Si-site Sb at the symmetric tilt grain boundary with (114) boundary plane and [1-10] tilt axis in C11b WSi2, solute at the most compressed Si site of the GB, 1 atom per 0.82 nm²; DFT (r2SCAN) (remark: not checked against measurements); solute segregation energy, referenced to a substitutional site in bulk WSi2 (negative values favour segregation): 0.32 eV